{"formula": "GaYN2", "sg": "P-4m2", "case": "+1% [100] uniaxial strain, lateral dimensions fixed", "xc": "GGA-PBEsol", "energy relative to the unstrained cell [meV/atom]": 0.807, "uniaxial stress, positive in tension [GPa]": 2.190}